{"compound": "hexagonal HfN (10-10) surface", "space_group": "P6_3/mmc, No. 194", "system": "film 13.5 angstroms in thickness", "method": "r2SCAN", "density of states within about 0.2 eV of the Fermi level [states/eV per atom]": 0.316}
{"compound": "Co3Pt2Ni4", "system": "(100)-oriented slab, film thickness ~11 Å, plane indexed on the ordered lattice, Cu replacing the outermost Ni atoms", "method": "r2SCAN", "density of states within about 0.2 eV of the Fermi level [states/eV per atom]": 0.882, "spin polarisation near the Fermi level [%]": -69.02, "largest spin moment on one atom [μB]": 2.148}
{"compound": "tetragonal ScRu4Sn3 (100) surface", "space_group": "I4/mmm, No. 139", "system": "film 4.5 angstroms in thickness", "method": "PBEsol", "density of states within about 0.2 eV of the Fermi level [states/eV per atom]": 1.649}
{"compound": "tetragonal SrPdSi3 (100) surface", "space_group": "I4mm, No. 107", "system": "film 4.3 angstroms in thickness", "method": "HSE06", "density of states within about 0.2 eV of the Fermi level [states/eV per atom]": 0.404}